First-principles data

compound & space group & case & method & remark & result \\
\hline
cleavage of CH$_{2}$C* into CH$_{2}$* and a carbon adatom on the Si/Ti-terminated (131) facet of C54-phase TiSi$_{2}$ (axis convention a < b < c) & - & - & optB88-vdW//rev-vdW-DF2 & not checked against measurements; the surface itself rearranges & reaction energy for separately adsorbed reactants and products 0.36 eV \\
InGaZnO$_{4}$ (amorphous) & - & O atom (bonded to 2 In and 1 Zn; 2.97 Å from the defect) at an O vacancy holding one H (charge +1; as H on metal; the missing O was bonded to 2 In, 1 Ga and 1 Zn; nearest metals In at 2.0 Å, Zn at 2.1 Å, Ga at 2.2 Å, In at 2.8 Å and Zn at 3.2 Å) & DFT-r2SCAN & not checked against measurements; a learned potential made the glass; without the cell's charged background, about 0.2 eV higher per unit of positive charge; with the core hole its sign may differ & initial-state O 1s binding energy relative to the average for oxygen in the defect-free film -0.26 eV; initial-state contribution to the O 1s binding energy shift, referenced to the same atom with no defect present 0.39 eV \\
dissociation of adsorbed C$_{2}$H$_{5}$ into C$_{2}$H$_{4}$* and H* on Si-terminated TaSi$_{2}$(10-12) & - & - & RPBE//rev-vdW-DF2 & - & intrinsic activation energy of the surface step, from the adsorbed reactant 1.18 eV \\
1L PtSe$_{2}$ on 1L HfS$_{2}$ with parallel alignment and AbC-AbC stacking order & - & sites lettered from the bottom, anions in capitals, strained to a common lattice & HSE06 on r²SCAN+rVV10 geometries & not checked against measurements & VB edge position at Γ relative to E$_{vac}$ on the upper side -6.025 eV; VBM weight on layer 1 from the bottom 0.00 %; VBM weight on layer 2 from the bottom 100 %; M-point conduction-band minimum (CBM) measured from the upper-surface vacuum level -4.972 eV; fraction of the CBM state localized on layer 1 from the bottom 100 %; fraction of the CBM state localized on layer 2 from the bottom 0.00 % \\
p(2×1)-O/Mo(110) (0.5 ML, threefold hollow) & - & Cl atom (bonded to 3 Mo of the surface) of reacted MoOCl4 (split into Cl3MoO (on Mo and O) and Cl (on Mo)), coverage 0.89 per nm² & r²SCAN ΔSCF on r²SCAN+rVV10 geometries & not checked against measurements; other products may be lower & Cl 2p3/2 CLS vs. Mo-bonded Cl in gas-phase MoOCl$_{4}$ (WF of the adsorbate-free surface added) -1.82 eV; initial-state contribution to the Cl 2p3/2 core-level shift relative to Cl bonded to Mo in gas-phase MoOCl$_{4}$, with the work function of the adsorbate-free surface added 0.49 eV; final-state term of ΔBE(Cl 2p3/2) vs. Cl bonded to Mo in gas-phase MoOCl$_{4}$, after adding the work function Φ of the adsorbate-free surface -2.31 eV \\
hydroxylated monoclinic HfO2(-111), with 2.3 terminal OH and 2.3 bridging OH per nm² & - & surface Hf atom (bonded to 6 O, and to C of the adsorbate; 1.5 Å below the adsorbate-free surface's top heavy atom) beside intact adsorbed InMe3, coverage 0.76 per nm² & r²SCAN ΔSCF on r²SCAN+rVV10 geometries & its lab check passed, but had no case like this; its calibration, in a metal, may not carry over; less sure for a transition metal in a compound & hafnium 4f7/2 ionisation energy referred to the adsorbate-free surface's vacuum level after calibration against a single measured line 21.29 eV \\
CoSi$_{2}$(111) (bare, Si-Co-Si termination) & - & Br atom (bonded to Si and Co of the surface) of adsorbed atomic Br, coverage 0.91 per nm² & PBEsol ΔSCF on r²SCAN+rVV10 geometries & its lab check passed, but had no case like this & Br 3d5/2 BE (vs. E$_{F}$, one-point calibration to experiment) 69.07 eV \\
hydroxylated wurtzite ZnO(0001), with 5.6 bridging OH per nm² & - & C atom (in C2H6Al; bonded to 3 H and Al; C-Al 2.00 Å) of reacted AlMe2Cl (split into C2H6Al (on O) and Cl (on Zn)), coverage 0.92 per nm² & PBEsol ΔSCF on r²SCAN+rVV10 geometries & not checked against measurements; the slab has an unscreened polarization field; other products may be lower & C 1s binding energy shift relative to C bonded to 3 H and Al in gas-phase AlMe2Cl -3.33 eV \\
interstitial O in amorphous In-Ga-Zn oxide (In:Ga:Zn = 1:2:1) & - & charge 0, as a peroxide ion, with O bonded to In at 2.11 Å, Zn at 2.11 Å, and O bonded to Ga at 1.85 Å, In at 2.32 Å & DFT-r2SCAN & a learned potential made the glass & O–O bond distance 1.462 Å; highest harmonic wavenumber of the defect with the host atoms frozen 922 1/cm; mean Bader charge on those oxygen atoms -0.70 e \\
PhSH adsorbed on β-Si3N4(0001) with 6.0 NH2 and 6.0 NH per nm² & - & coverage 0.67 per nm², intact & r²SCAN+rVV10 & - & substrate deformation energy E$_{def}$,sub 0.05 eV; molecular deformation energy on adsorption 0.02 eV; interaction energy between the deformed adsorbate and the deformed surface -0.63 eV; nonlocal correlation contribution to the adsorption energy (dispersion) -0.32 eV \\
hydrogenated amorphous silicon, with 10% H (modelled as H12Si108) & - & one CO2 molecule, at one cell's lowest site, centred 2.36 Å from the nearest atom of the undisturbed glass, closest contact O to H 2.32 Å & rev-vdW-DF2 on r²SCAN+rVV10 geometries & not checked against measurements; a learned potential made the glass; for the intact gas, which may also react with the glass & E(host + dissolved gas) − E(host) − E(free gas) -0.21 eV \\
elementary step CH$_{3}$CH(CH$_{3}$)NCHCHO* + O* → CH$_{3}$CH(CH$_{3}$)NCHCO* + OH* on Ni(111) & - & - & harmonic transition-state theory on optB88-vdW//rev-vdW-DF2 & the same calculation in rev-vdW-DF2 missed its lab check on barriers & common logarithm of the rate constant of the forward reaction in s⁻¹ per site, at 200 °C and unit coverages 1.2; common logarithm of the rate constant of the forward reaction in s⁻¹ per site, at 300 °C and unit coverages 3.3; common logarithm of the rate constant of the forward reaction in s⁻¹ per site, at 400 °C and unit coverages 4.8; base-10 logarithm of the per-site reverse rate constant in s⁻¹ at 300 °C and unit coverages 2.2 \\
CH$_{3}$C(C)CHC(CH$_{2}$)CH$_{3}$* → CH$_{3}$C(C)CHC(CH)CH$_{3}$* + H* on Ru(0001) & - & - & harmonic transition-state theory on optB88-vdW//rev-vdW-DF2 & the same calculation in rev-vdW-DF2 missed its lab check on barriers & log10(k$_{1}$/s⁻¹), forward step, T = 200 °C 10.0; log10(k$_{1}$/s⁻¹), forward step, T = 300 °C 10.6; log10(k$_{1}$/s⁻¹), forward step, T = 400 °C 11.0; base-10 logarithm of the per-site reverse rate constant in s⁻¹ at 300 °C and unit coverages 5.8 \\
3R-MoS$_{2}$ & - & B substitutional on Mo & r²SCAN+rVV10 with HSE06 band edges & this method missed its lab check & acceptor ionization energy (0/-) 0.39 eV; acceptor level (0/-) below E$_{c}$ 1.04 eV; double acceptor level (-/2-) above E$_{v}$ 1.04 eV; double acceptor level (-/2-) below E$_{c}$ 0.39 eV \\
tetragonal AsCuHfSi & No. 129 & r2SCAN structure & LAK & - & average carrier speed at the Fermi level 7.82 ×10⁵ m/s \\
the aqueous cleavage of the Si-N bond of Si(OSiH3)2(NH2)-NHSiH3 (a cluster model of silicon oxynitride) by acid hydrolysis with H3O⁺ & - & 3 further explicit waters, etchant at 1 mol/L, associative path & ωB97M-V/SMD//B3LYP-D4 & this method missed its lab check & G(TS4) − G(separated reactants) for Si-N cleavage at 25 °C -12.0 kJ/mol; Gibbs free energy of the product complex relative to the separated reactants at 25 °C -46.5 kJ/mol \\
the gas-phase dissociation GeCl2(OiPr) → GeCl(OiPr) + Cl & - & - & ωB97M-V//ωB97X-D3(BJ) & not checked against measurements & 0 K bond dissociation energy 1.80 eV \\
non-defect O atom near the interface of a-InGaZnO$_{4}$ with an a-SiO$_{2}$ overlayer (interface model 2) & - & 2.9 Å into the amorphous SiO2 from interface 1, total charge +1, reaction: O-H → H on another O, sought towards the channel's middle & r²SCAN + harmonic transition-state theory & one path at one site in one model; may include a change elsewhere in the stack; more than one step, with one saddle converged; only H's modes are counted, with one too many at the saddle; no tunnelling; not checked against measurements & ratio of forward rate constants for H and D, k$_{f}$(H)/k$_{f}$(D), at 125 °C 0.9; ratio of forward rate constants for H and D, k$_{f}$(H)/k$_{f}$(D), at 400 °C 0.9; factor by which the reverse reaction is faster with hydrogen than with deuterium at 125 °C 1.1; factor by which the reverse reaction is faster with hydrogen than with deuterium at 400 °C 1.1 \\
oxidative addition [Rh(Me-amd)(CO)] + H$_{2}$O → [RhH(Me-amd)(OH)(CO)] in the gas phase & - & Me-amd: N,N'-dimethylacetamidinate & ωB97X-D3(BJ) & - & 298 K reaction entropy at 1 bar -151.8 J/(mol K); ΔZPE_rxn 2.8 kJ/mol \\
the gas-phase reaction Ta(NtBu)(OMe)3 → Ta(NtBu)(OMe)2 + OMe & - & - & ωB97M(2)//PBE0-D3(BJ) & not checked against measurements & bond-breaking enthalpy at 298 K 473.4 kJ/mol \\
sublimation Cu4(C3H9O3P)4(O2CCF3)4(s) → Cu4(C3H9O3P)4(O2CCF3)4(g) (C3H9O3P has SMILES COP(OC)OC) & - & molecular crystal, space group P-1, 2 formula units per primitive cell, an ordered model of a disordered crystal & rev-vdW-DF2 & this method missed its lab check on differences between like compounds; probably too high, as the crystal has no thermal expansion or disorder; a very soft mode may overstate the entropy and pressure & entropy change from crystal to vapour at 298 K and a pressure of 1 bar 361 J/(mol K) \\
bare Cu(111) & - & reaction [CH2S]H* + RuO4 → [CH2S]ORuO2(OH)* at a full inhibitor layer of methanethiol (bound by MeSH → CH3S* + ½ H2; 6.1 per nm²), 1.48 nm² cell & optB88-vdW//r²SCAN+rVV10 & not checked against measurements & TS energy relative to separated reactants 0.15 eV; energy of the adsorbed products relative to the separated reactants -1.29 eV \\
Al$_{0.67}$Sc$_{0.33}$N in the NaCl (B1) structure with 12.5% hafnium on the metal sites and compensating metal vacancies on 4.17% of them & - & stress-free, one quasi-random Al24Sc16Hf6N48 cell & HSE06 on r²SCAN+rVV10 geometries & the same calculation in r2SCAN+rVV10 missed its lab check & relative energy (wurtzite phase = 0) 36.8 meV per formula unit \\
polar orthorhombic (Pca21) Hf0.5Zr0.5O2 with Mg on 3.12% of the cation sites and compensating vacancies on 1.56% of the O sites & - & stress-free, one quasi-random Zr16Hf15MgO63 cell, uniform polarization reversal with the polar and spacer layers swapping roles & DFT-PBEsol & not checked against measurements; another path to the same state is lower & ferroelectric switching barrier 101.8 meV per formula unit \\
reaction between CH$_{3}$COOH and Si(OH)(NH$_{2}$)$_{2}$(NHSiH$_{3}$) in aqueous solution giving Si(OH)(NH$_{2}$)$_{2}$(OC(O)(CH$_{3}$)) and SiH$_{3}$(NH$_{2}$) & - & undissociated molecules at 1 mol/L in pure water, no explicit solvent & ωB97M-V/SMD//B3LYP-D4 & checked against only a few measurements & ΔG$_{rxn}$ at 25 °C -25.0 kJ/mol; electronic reaction energy ΔE -23.3 kJ/mol \\
polar orthorhombic (Pca21) ZrO2 with La on 3.12% of the cation sites, Gd on 3.12% of the cation sites and compensating vacancies on 1.56% of the O sites & - & stress-free, one quasi-random Zr30LaGdO63 cell, single domain, axis 1 the long one and 3 along the polarization as counted from fluorite & r²SCAN+rVV10 & not checked against measurements & elastic tensor component C$_{44}$ 83 GPa; elastic tensor component C$_{55}$ 81 GPa; elastic tensor component C$_{66}$ 112 GPa \\
polar orthorhombic (Pca21) Hf$_{0.5}$Zr$_{0.5}$O$_{2}$ with Mg on 3.12% of the cation sites and compensating vacancies on 1.56% of the O sites & - & (111) film at -3% biaxial strain, one quasi-random Zr16Hf15MgO63 cell, uniform polarization reversal with oxygen crossing the cation planes, through Pbcm & DFT-r2SCAN & not checked against measurements & ferroelectric switching barrier 133.1 meV per formula unit; energy difference between the reversed and initial states at fixed dopant positions 2.1 meV per formula unit; half the switched polarization along c 67.5 μC/cm2 \\
fragmentation pathway [AsH$_{2}$(OH)]⁺ → AsH(OH) + [H]⁺ (gas phase) & - & - & ωB97M-V//ωB97X-D3(BJ) & not checked against measurements & energy change on dissociation at 0 K 6.93 eV \\
hexagonal NTa & No. 187 & WC-type structure, under a constant hydrostatic pressure of 4 GPa, in tension along [2-1-10], other stresses relaxed, stress and strain counted from the hydrostatic state & DFT-r2SCAN & - & ΔH at tensile strain ε = 1% 2.0 meV per atom; ΔH at tensile strain ε = 2.5% 12.1 meV per atom; ΔH at tensile strain ε = 5% 46.4 meV per atom; ΔH at tensile strain ε = 7.5% 99.7 meV per atom; ΔH at tensile strain ε = 10% 168.2 meV per atom; ΔH at tensile strain ε = 12.5% 249.0 meV per atom \\
a-Al$_{2}$O$_{3}$ (7.2 OH/nm²) & - & C atom (bonded to H, 2 C and Co; one of 5 alike) of intact adsorbed CoCp(CO)2, coverage 0.90 per nm² & HSE06 ΔSCF on r²SCAN+rVV10 geometries & its lab check passed, but had no case like this; one small patch, and a learned potential made the glass; the surface is metastable, as it has a lower form & carbon 1s ionisation energy referred to the adsorbate-free surface's vacuum level after calibration against a single measured line 290.77 eV \\
the gas-phase dissociation RhCp(CO)(PF3) → Rh(CO)(PF3) + Cp & - & - & ωB97M-V//ωB97X-D3(BJ) & not checked against measurements & 0 K bond dissociation energy 3.78 eV \\
Ru_W–V_S complex in free-standing monolayer 2H-WS$_{2}$ & - & - & DFT-HSE06 & such values missed their lab check & donor level (+/0) above E$_{v}$ 0.32 eV; donor ionization energy (+/0) 2.04 eV; ε(+1/0) − E$_{vac}$ -5.80 eV; acceptor ionization energy (0/-) 1.94 eV; acceptor level (0/-) below E$_{c}$ 0.43 eV; ε(0/-1) − E$_{vac}$ -4.18 eV \\